Calculations on KCdP in P-6m2 (element: K) with PBEsol, harmonic yield a DFT-PBEsol per-axis ⟨u²⟩^(1/2) of K at T = 298 K of 0.155 Å.